DFT results

P21/c monoclinic phase of Hf0.5Zr0.5O2 with La dopants at 6.25% of cation sites and charge-neutralizing O vacancies at 1.56% of sites, cell and ions relaxed to zero stress, single Hf15Zr15La2O63 SQS cell by PBEsol (remark: not checked against measurements) -> shortest edge of the pseudocubic cell 5.134 Å, middle edge of the pseudocubic cell 5.235 Å, longest edge of the pseudocubic cell 5.294 Å
aqueous cleavage of the Ti-N bond of Ti(OOH)(OH)2-NHTi(OH)3 (a cluster model of titanium nitride in peroxide) by OH⁻, hydrolysis in 1 M etchant with 3 extra explicit solvent waters by B3LYP-D4/C-PCM (remark: this method missed its lab check; the metal has fewer neighbors than in many solids, so may react far more easily than its film; the metal may hold too few waters; ωB97M-V's barriers on metals are below measured ones; forms with a further bridge, which can be much lower, were left out) -> Gibbs energy rise at 25 °C (between the two points that set ωB97M-V's barrier) 20.8 kJ/mol
HF2⁻-induced splitting of Sn(OH)3-OSn(OH)3 (SnO2 model cluster) at its Sn–O bond under aqueous conditions, 1 further explicit water, etchant at 1 mol/L, a path on which the metal first binds the new group by ωB97M-V/SMD//B3LYP-D4 (remark: this method missed its lab check; the metal has fewer neighbors than in many solids, so may react far more easily than its film; the metal may hold too few waters; with so few waters the separated reactants lie too high, so the etchant seems too reactive; ωB97M-V's barriers on metals are below measured ones; forms with a further bridge, which can be much lower, were left out) -> Gibbs energy barrier at 25 °C (largest rise from the reactants or any minimum reached first) 45.1 kJ/mol, log10 of the Eyring rate per bond in s⁻¹ (25 °C, 1 mol/L of etchant) 4.9
gaseous PCl5⁺, doublet, in loosely held pieces, cation of: phosphorus pentachloride by ωB97X-D3(BJ) -> zero-point energy 0.226 eV, lowest harmonic wavenumber 39 cm-1, highest harmonic wavenumber 688 cm-1
Si3N4 in the amorphous state, reaction Si-N + HCl → Si-Cl + H-N of one molecule with one Si-N bond, 3 typical bonds, averaged by r²SCAN on r²SCAN+rVV10 geometries (remark: the same calculation in r2SCAN+rVV10 missed its lab check on reaction energies; a learned potential made the glass; many such bonds gave no path; at some sites the attacked bond doesn't fully break) -> reaction energy (from the free gas and the empty glass, negative if favourable) 2.50 eV
iridium (Ir) (space group Fm-3m), suspended (100)-oriented film, 0.77 nm in thickness,, 4-atomic-layer slab, ordered O adsorption on the top side at a coverage of 6.7 × 10¹⁴ atoms/cm² by PBEsol on rescaled r²SCAN geometries (remark: this method missed its lab check on elements' work functions) -> work function (mean of the top and bottom faces) 5.94 eV
dissociative electron ionization of gaseous (ZnBr2)2 to ZnBr2⁺, neutral ZnBr2 and 2 electrons by r²SCAN-D4//ωB97X-D3(BJ) (remark: not checked against measurements) -> thermochemical threshold energy at 0 K 11.31 eV
exchange reaction WCl5(g) + AlI3(g) → WCl4I(g) + AlClI2(g) by CCSD(T)//ωB97X-D3(BJ) (remark: not checked against measurements; strong spin-orbit coupling is left out) -> reaction enthalpy at 298 K -19.5 kJ/mol
cadmoselite (cadmium(II) selenide), S-on-Se substitution, under the most favourable growth conditions for the dopant, Δμ_S = -0.12 eV and Δμ_Se = 0 eV relative to the elemental phases by r²SCAN+rVV10 with HSE06 band edges (remark: not checked against measurements) -> formation energy with Fermi level at valence band top (charge 0) 0.03 eV, formation energy with Fermi level in mid gap 0.03 eV
near-interface Si dangling bond (back bonds: 2 Si, 1 O) in a HfO2/SiO2/Si(001) stack, 0.6 Å into the Si from interface 1, the upper (001) face of Si against SiO2, total charge 0, reaction: Si-H + H′2 → Si-H′ + HH′ by r2SCAN (remark: one path at one site in one model; more than one step, with one saddle converged; the same calculation in HSE06 missed its lab check) -> forward barrier 1.77 eV, reverse barrier 2.26 eV
bare W(110), Si atom (in F3Si; bonded to 3 F, and to W of the surface) of reacted SiF4 (split into F3Si (on W) and F (on W)), coverage 0.88 per nm² by r²SCAN ΔSCF on r²SCAN+rVV10 geometries (remark: not checked against measurements; other products may be lower) -> core-level Si 2p3/2 binding-energy shift (relative to Si bonded to 4 F in gaseous SiF4, after adding the adsorbate-free surface's work function) -5.17 eV, initial-state part of the Si 2p3/2 shift (relative to Si bonded to 4 F in gaseous SiF4, after adding the adsorbate-free surface's work function) -1.12 eV, final-state (screening) part of the Si 2p3/2 shift (relative to Si bonded to 4 F in gaseous SiF4, after adding the adsorbate-free surface's work function) -4.05 eV
freestanding corundum-type Ga2O3 (α phase, R-3c) nanosheet with (0001) faces and a thickness of 6 cation layers, orientation given for a 5.0 × 5.0 × 13.4 Å bulk cell, each surface carrying 2 adsorbed H2O per 22 Å² by r²SCAN on r²SCAN+rVV10 geometries (remark: the same calculation in r2SCAN+rVV10 missed its lab check) -> surface energy (mean of both faces, relative to the crystal and free H2O at 0 K) -0.40 J/m², energy change from the bare film (per H2O taken up, negative if favorable) -1.119 eV
Al(C2H5)3I(a) → Al(C2H5)2I(a) + C2H5(a), Al3Sc(111), Al/Sc termination by harmonic transition-state theory on RPBE//rev-vdW-DF2 (remark: an adsorbate has partly split; no saddle, as the path falls straight to the products) -> log10 of the backward rate constant in s⁻¹ (300 °C, per site at unit coverages) 4.5
a-InGaZnO4 (cooling rate 270 K/ps), O atom (bonded to 1 In, 1 Ga and 1 Zn; 3.63 Å from the defect) at interstitial H (charge -1; as a hydroxyl; nearest metals Zn at 2.5 Å, Ga at 2.8 Å, In at 2.9 Å, Zn at 3.0 Å and Ga at 3.1 Å) by r2SCAN (remark: not checked against measurements; a learned potential made the glass; metals trap two of the electrons, and in HSE06 such forms are almost never as stable as charge +1; includes a lasting rearrangement of the glass; without the cell's charged background, about 0.2 eV higher per unit of positive charge; with the core hole its sign may differ) -> initial-state O 1s binding-energy shift (relative to its element's mean in the defect-free film) -0.12 eV, initial-state O 1s binding-energy shift (relative to the same atom without the defect) -0.04 eV
CH3NHCH2* on Mo(110) by r²SCAN+rVV10//rev-vdW-DF2 (remark: the same calculation in rev-vdW-DF2 missed its lab check) -> formation energy (against CH4(g), NH3(g) and H2(g)) 0.73 eV
D024 TiPd3 (space group P63/mmc), r2SCAN structure by r²SCAN + spin-orbit coupling + Boltzmann transport with a constant mean free path (remark: the same calculation in r2SCAN missed its lab check) -> apparent carrier density from the size of the mean Hall coefficient at 295 K 0.917 ×10²² cm⁻³, Hall mobility at 295 K per nm of mean free path 1.79 cm²/(V s)
bare Ru(0001) versus amorphous Si3N4 with surface densities of 4.3 nm⁻² NH2 and 4.3 nm⁻² NH, initial uptake of bis(ethylcyclopentadienyl)ruthenium after the inhibitor trimethylamine (100 Pa; a layer with a one-molecule gap in each cell wherever it stays), precursor pressure of 10 Pa by transition-state theory on r²SCAN+rVV10 (no better than guessing on published processes) (remark: this method missed its lab check on sticking probabilities; first steps on ideal surfaces, not a film's selectivity; one patch of a glass that a learned potential made; the slab has a lower form; this approach missed its lab check on selectivity; uptake on Ru(0001) may be too high; uptake on Si3N4 is rough) -> log10 of the uptake rate on Ru(0001) over that on Si3N4 (150 °C) 24.2, log10 of the uptake rate on Ru(0001) over that on Si3N4 (250 °C) 20.6, log10 of the uptake rate on Ru(0001) over that on Si3N4 (350 °C) 18.1
vacuum-separated HfO2 (110) slab containing 8 cation layers and constructed from the monoclinic structure (space group P21/c), in-plane cell optimized, areas taken as A_0 (as cut), no surface passivation by HSE06 on r²SCAN+rVV10 geometries (remark: not checked against measurements; the k-mesh can miss a band edge) -> ionisation energy (mean of both faces) 6.85 eV, electron affinity (mean of both faces) 1.56 eV, calculated band gap (counting any surface states) 5.30 eV
the reaction cyclo[CCCH2CHCHCHCH2CH]* + O* → cyclo[CCCH2CHCHCCH2CH]* + OH* on Rh(211) by harmonic transition-state theory on RPBE//rev-vdW-DF2 -> log10 of the forward rate constant in s⁻¹ (200 °C, per site at unit coverages) -8.9, log10 of the forward rate constant in s⁻¹ (300 °C, per site at unit coverages) -5.1, log10 of the forward rate constant in s⁻¹ (400 °C, per site at unit coverages) -2.4, log10 of the backward rate constant in s⁻¹ (300 °C, per site at unit coverages) -0.5
dissociation of adsorbed CH2CH into adsorbed CH2 and CH on the Si-terminated Mo3Si(110) surface by rev-vdW-DF2 (remark: this method missed its lab check) -> activation barrier from the adsorbed reactant 1.19 eV
ZrSi2 (space group Cmcm), slip by [10-1] on (010), between atomic planes 1.54 Å apart, axes c < a < b by r2SCAN -> slip vector length 5.200 Å
bixbyite In2O3 (space group Ia-3), Mg on In's site, charge -1, on the In site with 6 O at 2.18 Å by r2SCAN -> Bader charge of O (mean over 6 atoms 2.1 Å from the defect's centre) -1.33 e, Bader charge of In (mean over 6 atoms 3.3 Å from the defect's centre) 1.92 e, Bader charge of In (mean over 3 atoms 3.8 Å from the defect's centre) 1.92 e
amorphous In-Ga oxide (In:Ga = 1:5), O atom (bonded to 3 Ga; 3.90 Å from the defect) at an O vacancy (charge +2; the missing O was bonded to 3 Ga; nearest metals Ga at 1.7 Å, Ga at 2.1 Å, Ga at 2.2 Å, Ga at 2.4 Å and Ga at 3.2 Å) by r2SCAN (remark: such values missed their lab check; a learned potential made the glass) -> quadrupole coupling C_Q of ¹⁷O 5.03 MHz, field-gradient asymmetry η 0.19
(100) crystal plane of beta-phase ZrF4, as a surface, reaction Zr(THF)* + THF(g) → Zr(THF)2* at a top Zr atom (originally bonded to 6 F), simulation cell with a 1.54 nm² cross-section parallel to the surface by rev-vdW-DF2//r²SCAN+rVV10 (remark: not checked against measurements) -> reaction energy of the ligand's uptake -0.79 eV
α-cristobalite SiO2(101) with a single-silanol surface concentration of 4.9 × 10¹⁴ cm⁻², reaction O-WF5* + H → O-WF4* + HF (ligand's removal by a hydrogen atom; following O-H* + WF6 → O-WF5* + HF; the grafted W is bonded to one O of the surface), calculated in a cell of 1.63 square nanometers by HSE06-D3(BJ)//r²SCAN+rVV10 -> calculated gap of the thin slab with its surface states (before the step) 4.50 eV, highest occupied level of the slab (before the step, relative to vacuum) -9.40 eV, lowest unoccupied level of the slab (before the step, relative to vacuum) -4.90 eV, calculated gap of the thin slab with its surface states (at the transition state) 1.83 eV, calculated gap of the thin slab with its surface states (after the step, with any gaseous product gone) 2.40 eV, highest occupied level of the slab (after the step, with any gaseous product gone, relative to vacuum) -6.46 eV
neutral loss of NH2 on electron ionization of gaseous SbBr2(NH2) (products: SbBr2⁺ + NH2 + 2 e⁻) by ωB97M-V//ωB97X-D3(BJ) (remark: not checked against measurements) -> thermochemical threshold energy at 0 K 10.92 eV
a bilayer of MoSSe (S-Mo-Se from the bottom) sliding from AbA BcB to AbA CaC stacking, sites lettered from the bottom, anions in capitals by LDA (remark: not checked against measurements; the LDA lacks long-range dispersion) -> interlayer binding energy (in AbA BcB stacking) 13.70 meV/Å²
exchange reaction Pt(CH2CHCH2)2(g) + AlCl3(g) → Pt(CH2CHCH2)Cl(g) + Al(CH2CHCH2)Cl2(g) by PW6B95-D3(BJ)//ωB97X-D3(BJ) (remark: not checked against measurements) -> transition-state enthalpy at 298 K (relative to the separated reactants, singlet path, step 1 of 2) -43.2 kJ/mol
CNHC* on Ni(111) by rev-vdW-DF2 -> shortest bond from adsorbate C to surface Ni 1.83 Å, shortest bond from adsorbate N to surface Ni 2.19 Å, C-N bond length within the adsorbate 1.41 Å, N-H bond length within the adsorbate 1.03 Å
pre-reaction complex of the gas-phase ligand exchange Zn(C2H5)2 + AlI3 → Zn(C2H5)I + Al(C2H5)I2, spin singlet by PBE0-D3(BJ)//ωB97X-D3(BJ) (remark: not checked against measurements) -> enthalpy at 298 K relative to the separated reactants -42.0 kJ/mol
SiBr2Cl2_ads → SiBr2Cl_ads + Cl_ads on silicon-terminated TiSi2(111) with the C54 structure by RPBE//rev-vdW-DF2 (remark: not checked against measurements) -> reaction energy (each species adsorbed separately) -0.36 eV
second transition state in the aqueous cleavage of the Si-O bond of Si(OH)3-OHf(OH)3 (a cluster model of a silicate of Hf) by acid hydrolysis with H3O⁺, 3 further explicit waters, etchant at 1 mol/L, associative path; at this point: H transfer by ωB97M-V/SMD//B3LYP-D4 -> Si-O Wiberg bond order (bond to the leaving group) 0.58, intrinsic atomic orbital charge on the central Si 1.88 e, intrinsic atomic orbital charge on the leaving O -0.83 e